| Crystal | Case | Theory | Remark | Result |
|---|---|---|---|---|
| Sc/W co-doped tetragonal Hf0.5Zr0.5O2 (P42/nmc) with 12.5% Sc and 6.25% W on the cation sites | zero stress, one Hf13Zr13Sc4W2O64 special quasirandom structure (SQS) | HSE06 on r2SCAN+rVV10 geometries | not checked against measurements; the tetragonal cell is distorted, and is tetragonal only on average | theoretical band gap (counting any defect levels) 4.56 eV |
| zinc blende AlN with Ca on 8.33% of the cation sites and Sn on 8.33% of the cation sites | stress-free, one quasi-random Al40Ca4Sn4N48 cell | r2SCAN | the same calculation in HSE06 missed its lab check | theoretical band gap (counting any defect levels) 2.28 eV |
| SrTiO3–SrHfO3 perovskite superlattice with (001) orientation | 2 and 2 cation planes in turn, stress-free, space group Pmc21 | HSE06 on r2SCAN+rVV10 geometries | not checked against measurements | theoretical band gap 4.20 eV |
| heterobilayer of antiparallel GaSe-type InS stacked on ZrSe2 in the AbC BaaB configuration | stacking listed bottom to top, anions in uppercase, layers strained to a common in-plane lattice constant | HSE06 on r2SCAN+rVV10 geometries | not checked against measurements | theoretical band gap 1.30 eV |
| zinc blende GaN with Ca on 12.5% of the cation sites and Ge on 12.5% of the cation sites | stress-free, one quasi-random Ga36Ca6Ge6N48 cell | r2SCAN+rVV10 | the same calculation in HSE06 missed its lab check | theoretical band gap (counting any defect levels) 1.44 eV |
| h-BN-like ZnS with 8.33% Mg substitution on the cation sublattice, layers constrained to be planar | zero stress, one Zn44Mg4S48 special quasirandom structure (SQS) | HSE06 on r2SCAN+rVV10 geometries | this method missed its lab check | theoretical band gap (counting any defect levels) 2.69 eV |
| polar orthorhombic (Pca21) Hf0.25Zr0.75O2 with Al on 6.25% of the cation sites and compensating vacancies on 1.56% of the O sites | stress-free, one quasi-random Zr23Hf7Al2O63 cell | HSE06 | not checked against measurements | theoretical band gap (counting any defect levels) 5.21 eV |
| bilayer of GaSe-type Ga2SSe (S-Ga-Ga-Se from the bottom) on GaS in AbbA CaaC stacking | stacking listed bottom to top, anions in uppercase, layers strained to a common in-plane lattice constant | LDA | not checked against measurements | theoretical band gap 1.91 eV |
| titanium-doped ZrO2, antipolar orthorhombic phase (Pbca), dopant concentration 12.5% of cation sites | Zr28Ti4O64 SQS supercell, one configuration, matched to the polar phase's (001) plane at +2% biaxial strain, own lowest-energy orientation | PBEsol | not checked against measurements | theoretical band gap (counting any defect levels) 2.90 eV |
| 180° (010) wall between ferroelectric domains of Pca21 orthorhombic ZrO2 | wall model: tetragonal pattern reversed, polar layers in register (local Pbca symmetry), ε_biaxial = -3% across the polar axis | r2SCAN+rVV10 | not checked against measurements | theoretical band gap (with the walls, on the supercell's k-mesh) 4.27 eV; valence band edge relative to a single domain's 0.00 eV |
| La/Ta co-doped tetragonal HfO2 (P42/nmc) with 6.25% La and 6.25% Ta on the cation sites | Hf28La2Ta2O64 SQS supercell, one configuration, matched to the polar phase's (001) plane at -2% biaxial strain, own lowest-energy orientation | HSE06 on r2SCAN+rVV10 geometries | not checked against measurements; the tetragonal cell is distorted, and is tetragonal only on average | theoretical band gap (counting any defect levels) 5.56 eV |
| P21/c Hf0.5Zr0.5O2 with 9.38% of the cations replaced by La and 9.38% by P | zero stress, one Hf13Zr13La3P3O64 special quasirandom structure (SQS) | HSE06 | not checked against measurements | theoretical band gap (counting any defect levels) 5.29 eV |